1. gaseous V(OMe)3, name: trimethoxovanadium: G0W0@ωB97X-D3(BJ)//ωB97X-D3(BJ) (remark: not checked against measurements) IE of occupied level 13, numbered from the top with degenerate levels merged 15.4 eV, IE of occupied level 14, numbered from the top with degenerate levels merged 15.5 eV, IE of occupied level 15, numbered from the top with degenerate levels merged 15.9 eV, IE of occupied level 16, numbered from the top with degenerate levels merged 21.7 eV, IE of occupied level 17, numbered from the top with degenerate levels merged 22.1 eV, IE of occupied level 18, numbered from the top with degenerate levels merged 29.9 eV
2. gaseous AsEt, name: ethylarsenic: G0W0@ωB97X-D3(BJ)//ωB97X-D3(BJ) (remark: not checked against measurements) IE of occupied level 13, numbered from the top with degenerate levels merged 24.5 eV
3. gaseous GaCl(OEt), name: chloro(ethoxo)gallium: G0W0@ωB97X-D3(BJ)//ωB97X-D3(BJ) (remark: not checked against measurements) IE of occupied level 13, numbered from the top with degenerate levels merged 16.0 eV, IE of occupied level 14, numbered from the top with degenerate levels merged 16.7 eV, IE of occupied level 15, numbered from the top with degenerate levels merged 20.6 eV, IE of occupied level 16, numbered from the top with degenerate levels merged 24.2 eV, IE of occupied level 17, numbered from the top with degenerate levels merged 24.5 eV, IE of occupied level 18, numbered from the top with degenerate levels merged 24.7 eV
4. gaseous CuCl(py), name: chloro(pyridine)copper: G0W0@ωB97X-D3(BJ)//ωB97X-D3(BJ) (remark: not checked against measurements) IE of occupied level 13, numbered from the top with degenerate levels merged 16.2 eV, IE of occupied level 14, numbered from the top with degenerate levels merged 17.4 eV, IE of occupied level 15, numbered from the top with degenerate levels merged 17.5 eV, IE of occupied level 16, numbered from the top with degenerate levels merged 19.1 eV, IE of occupied level 17, numbered from the top with degenerate levels merged 21.8 eV, IE of occupied level 18, numbered from the top with degenerate levels merged 22.2 eV
5. gaseous Ir(hfac)(CO), name: carbonyl(hexafluoroacetylacetonato)iridium: G0W0@ωB97X-D3(BJ)//ωB97X-D3(BJ) (remark: not checked against measurements) IE of occupied level 13, numbered from the top with degenerate levels merged 16.0 eV, IE of occupied level 14, numbered from the top with degenerate levels merged 16.1 eV, IE of occupied level 15, numbered from the top with degenerate levels merged 16.2 eV, IE of occupied level 16, numbered from the top with degenerate levels merged 16.4 eV, IE of occupied level 17, numbered from the top with degenerate levels merged 17.1 eV, IE of occupied level 18, numbered from the top with degenerate levels merged 17.1 eV
6. gaseous MoCl4(OtBu), name: (tert-butoxo)tetrachloromolybdenum: G0W0@ωB97X-D3(BJ)//ωB97X-D3(BJ) (remark: not checked against measurements) IE of occupied level 13, numbered from the top with degenerate levels merged 13.7 eV, IE of occupied level 14, numbered from the top with degenerate levels merged 13.9 eV, IE of occupied level 15, numbered from the top with degenerate levels merged 14.2 eV, IE of occupied level 16, numbered from the top with degenerate levels merged 14.3 eV, IE of occupied level 17, numbered from the top with degenerate levels merged 14.8 eV, IE of occupied level 18, numbered from the top with degenerate levels merged 15.3 eV
7. gaseous Zr(iPr)(OMe)3, name: isopropyltrimethoxozirconium: G0W0@ωB97X-D3(BJ)//ωB97X-D3(BJ) (remark: not checked against measurements) IE of occupied level 13, numbered from the top with degenerate levels merged 15.4 eV, IE of occupied level 14, numbered from the top with degenerate levels merged 15.4 eV, IE of occupied level 15, numbered from the top with degenerate levels merged 18.2 eV, IE of occupied level 16, numbered from the top with degenerate levels merged 21.7 eV, IE of occupied level 17, numbered from the top with degenerate levels merged 21.8 eV, IE of occupied level 18, numbered from the top with degenerate levels merged 23.9 eV
8. gaseous P(vinyl)3, name: trivinylphosphine: G0W0@ωB97X-D3(BJ)//ωB97X-D3(BJ) IE of occupied level 13, numbered from the top with degenerate levels merged 18.8 eV, IE of occupied level 14, numbered from the top with degenerate levels merged 19.4 eV
9. gaseous Ru(acac)(CO), name: (acetylacetonato)(carbonyl)ruthenium: G0W0@ωB97X-D3(BJ)//ωB97X-D3(BJ) (remark: not checked against measurements) IE of occupied level 13, numbered from the top with degenerate levels merged 14.4 eV, IE of occupied level 14, numbered from the top with degenerate levels merged 14.6 eV, IE of occupied level 15, numbered from the top with degenerate levels merged 14.8 eV, IE of occupied level 16, numbered from the top with degenerate levels merged 15.2 eV, IE of occupied level 17, numbered from the top with degenerate levels merged 16.2 eV, IE of occupied level 18, numbered from the top with degenerate levels merged 16.7 eV
10. gaseous P(OMe)2, name: dimethoxophosphorus: G0W0@ωB97X-D3(BJ)//ωB97X-D3(BJ) (remark: not checked against measurements) IE of occupied level 13, numbered from the top with degenerate levels merged 16.3 eV, IE of occupied level 14, numbered from the top with degenerate levels merged 16.6 eV, IE of occupied level 15, numbered from the top with degenerate levels merged 17.1 eV, IE of occupied level 16, numbered from the top with degenerate levels merged 19.1 eV, IE of occupied level 17, numbered from the top with degenerate levels merged 22.9 eV, IE of occupied level 18, numbered from the top with degenerate levels merged 23.4 eV
11. gaseous Zn(MeCp), name: (methylcyclopentadienyl)zinc: G0W0@ωB97X-D3(BJ)//ωB97X-D3(BJ) (remark: not checked against measurements) IE of occupied level 13, numbered from the top with degenerate levels merged 17.0 eV, IE of occupied level 14, numbered from the top with degenerate levels merged 17.7 eV, IE of occupied level 15, numbered from the top with degenerate levels merged 18.0 eV, IE of occupied level 16, numbered from the top with degenerate levels merged 21.3 eV, IE of occupied level 17, numbered from the top with degenerate levels merged 22.3 eV, IE of occupied level 18, numbered from the top with degenerate levels merged 23.8 eV
12. gaseous Ru(acac)2, name: bis(acetylacetonato)ruthenium: G0W0@ωB97X-D3(BJ)//ωB97X-D3(BJ) (remark: not checked against measurements) IE of occupied level 13, numbered from the top with degenerate levels merged 12.7 eV, IE of occupied level 14, numbered from the top with degenerate levels merged 13.0 eV, IE of occupied level 15, numbered from the top with degenerate levels merged 13.2 eV, IE of occupied level 16, numbered from the top with degenerate levels merged 13.4 eV, IE of occupied level 17, numbered from the top with degenerate levels merged 13.6 eV, IE of occupied level 18, numbered from the top with degenerate levels merged 14.1 eV